{"compound": "H at a subsurface interstitial site of Ru(101̄1)", "system": "H: 1.5 at./nm², strongest-binding site 2.15–4.3 Å deep", "method": "RPBE on rescaled rev-vdW-DF2 geometries", "remark": "the same calculation in rev-vdW-DF2 missed its lab check on pure metals", "ΔE vs. H(ads) [eV]": 0.90}